At the r2SCAN level, Zr4Ru2NiGa (space group R-3m) shows a volume of 18 Å³ per atom.

At the MACE-MPA-0 (machine-learned potential) level, Au2CdGeSe3Te (space group Cm) shows a volume of 28 Å³ per atom.